Simulation summary

Al5InGa2P2As6 in Pm by PET-OMat-S (machine-learned potential) => bulk modulus 66 GPa
Hf3Zr2S10 in C2/m by PET-MAD-S 1.6+D3(BJ) (machine-learned potential) => bulk modulus 38 GPa